First-principles data

Crystal	Space group	Case	Theory	Remark	Result
orthorhombic ZnAlON	Pca21, no. 29	-	r2SCAN	-	calculated band gap 2.74 eV
C15 YIr2	-	-	r2SCAN	-	spin polarisation of the current, negative for the minority spin 0.00 %; lowest plasma frequency of any direction 2.54 eV; highest plasma frequency of any direction 2.54 eV; resistivity times mean free path 25.1 10⁻¹⁶ Ω m²; resistivity times mean free path, along the best axis 25.1 10⁻¹⁶ Ω m²; resistivity times mean free path, along the worst axis 25.1 10⁻¹⁶ Ω m²
orthorhombic Mn4Fe3Al	Immm, no. 71	-	r2SCAN	-	energy of the cheapest swap of two unlike atoms 0.18 eV
HfZrRu2H6	Fm-3m	-	r2SCAN	-	magnetic moment 0.00 μB/atom
tetragonal CuAu2SbS4	I-42m, no. 121	-	HSE06	-	magnetic moment 0.00 μB/atom
tetragonal ordered Cd0.2Zn0.8Te	I-4, no. 82	-	the study of doping limits (r2SCAN+rVV10, against HSE06's band edges)	-	p-type doping limit above the valence-band top -0.53 eV; n-type doping limit below the conduction-band bottom 0.35 eV; lower doping limit -0.53 eV
monoclinic Li2ZnSnS4	Pc, no. 7	-	HSE06	-	volume 21.5 Å³/atom
trigonal FeZrCl6	P-31c, no. 163	(0001) surface	r2SCAN+rVV10	-	ionization potential 6.00 eV
monoclinic KLiCdO2	C2/m, no. 12	-	evGW0	-	calculated band gap 3.71 eV
orthorhombic Cu2MoO4	Fddd, no. 70	-	HSE06	-	calculated band gap 2.54 eV
Bi2MgO5	Pbca	-	r2SCAN+rVV10	-	bulk modulus 96 GPa
rhombohedral Y2Cu7	R-3m, no. 166	(01-18) surface	r2SCAN	-	surface energy 1.47 J/m2
monoclinic LaGeS3	P21/c, no. 14	(1 0 0) surface	HSE06, as a correction to r2SCAN+rVV10	-	ionisation energy by HSE06 6.10 eV; electron affinity by HSE06 3.25 eV
tetragonal Hf4NiGa	P4/mcc, no. 124	-	r2SCAN	the magnetic order is undecided	largest atomic moment 0.06 μB; magnetisation 0.05 T; size of the spin polarisation at Fermi level 2 %; lead of parallel spins over the best other order 2 meV per magnetic atom
monoclinic La2Zn2O5	C2/c, no. 15	-	r2SCAN	-	bulk modulus 111 GPa
orthorhombic MgZnSnO4	Imma, no. 74	-	HSE06 with spin-orbit coupling where it matters, over all directions	-	electron effective mass 0.30 m_e
stannite-type silver zinc tin sulfide	-	-	r2SCAN+rVV10	-	bulk modulus 65 GPa
trigonal NdMg5Sb4	P-3m1, no. 164	-	r2SCAN+rVV10	-	elongation of the equilibrium shape 1; flatness of the equilibrium shape 1.236; share of the equilibrium shape on its main form of face 65 %; mean surface energy of the equilibrium shape 0.58 J/m²; formation energy of a 5 nm particle -0.512 eV per atom; sphericity of the equilibrium shape 0.87
hexagonal KCd(CO3)F	P-6c2, no. 188	-	r2SCAN+rVV10	-	formation energy -1.97 eV/atom
cubic CdSc2O4	Fd-3m, no. 227	-	r2SCAN	-	shear modulus 59 GPa; Young's modulus 158 GPa
monoclinic bismuth antimonate (BiSbO4)	P21/c, no. 14	(1 0 0) surface	r2SCAN+rVV10	-	surface energy 0.66 J/m2
rhombohedral HgInAsSe	R3m, no. 160	-	HSE06	-	calculated least direct gap 0.17 eV; density 6.73 g/cm³; energy above competing phases -10 meV/atom
InSn2I5	I4/mcm	-	r2SCAN+rVV10	-	volume 36.8 Å³/atom
tetragonal NaInGeSe4	I-4, no. 82	-	r2SCAN+rVV10	-	formation energy -0.70 eV/atom